Calculated properties

DFT (PBEsol) gives the neutral Nb vacancy (V_Nb) (site 1 of 2) in tetragonal Nb-W-Mo compound Nb3WMo4 (No. 123) (supercell of 32 atoms) a D(E) averaged from about 0.4 eV below to about 0.4 eV above E_F of 0.698 states/eV per atom.
hybrid DFT (HSE06) gives a P-on-S substitution (P_S) (next to 1 Ba and 5 Sr) in orthorhombic BaSr3S4 (barium strontium sulfide) (No. 65) (substituted fraction x = 1/16) a calculated largest energy gap near the Fermi level of 1.340 eV, a calculated energy of the lowest unoccupied state relative to the highest occupied state of 1.254 eV and a total magnetic moment per cell of 1 μ_B.
HISS predicts that a (1 0 0)-oriented tetragonal Nb-Ni-Cu compound Nb6NiCu surface (No. 139) (11.6 Å thin film) (remark: doubtful: it includes the strain energy of another functional's geometry) has a surface formation energy of 2.41 J/m2.
LAK gives the (10-10) surface of NaICl2 (P63/mmc) (11.4 Å film) (remark: doubtful: it includes the strain energy of another functional's geometry) a surface formation energy of 0.13 J/m2.
MVS predicts that a (1 0 0)-oriented tetragonal UPAs surface (No. 129) (9.5 Å thin film) has a net magnetic moment μ of 0.57 μ_B/atom.
DFT (r2SCAN) gives a film, in (10-10) orientation, of Pt3GeBi5 (approximately 11 Å thick, indexed in the ordered unit cell, with Sn on the outermost Bi sites) an E_vac − E_F of 4.38 eV.
DFT-LDA predicts that a neutral Li interstitial (Li_i) in orthorhombic Cd3Zn2S3Se2 (No. 44) (30-atom cell, chemical potentials of the pure elements) (remark: doubtful: it includes the strain energy of another functional's geometry) has a formation energy E_f of -0.34 eV.
DFT (r2SCAN) predicts that a neutral C vacancy (site 4 of 4) in Nb2MoAlC2 (P3m1) (48-atom cell, from the pure elements) (remark: doubtful) has a formation energy E_f of 0.01 eV.